Q: What does HSE06 hybrid DFT give for Ni on Al's site in α-Al2O3 in R-3c (net spin 2 μB at charge -1 and 1 μB at charge -2) (remark: such values missed their lab check)?
A: The emission linewidth at 0 K for hole capture by the -2 charge state is 0.69 eV.

Q: What does r2SCAN meta-GGA give for interstitial nitrogen neighboring a sulfur dopant on a carbon site (N_i–S_C) in 4H-SiC in P63mc (h configuration on the C sublattice, M(q = 0) = 1 μ_B, M(q = -1) = 0 μ_B, with the q = -1 state metastable) (remark: one charge is never the lowest (negative U); one charge would lose its carrier to a band; such values missed their lab check)?
A: The emission linewidth at 0 K for hole capture by the -1 charge state is 0.38 eV.

Task: estimate the DD-r2SCAN result for a chromium dopant on a titanium site (Cr_Ti) in tetragonal SrTiO3 in I4/mcm (net magnetization 2 μB (q = 0), 3 μB (q = -1)) (remark: depends on the cell's size; may include a distortion of the host itself; such values missed their lab check).
Answer: photoluminescence linewidth at 0 K for recombination of a conduction-band electron with the defect in charge state 0 0.59 eV

Task: estimate the DD-r2SCAN result for a nitrogen monovacancy neighboring a hafnium dopant on an aluminum site (V_N–Hf_Al) in wurtzite AlN in P63mc (net magnetization 1 μB (q = -1), 0 μB (q = -2)) (remark: such values missed their lab check).
Answer: emission linewidth at 0 K for hole capture by the -2 charge state 0.51 eV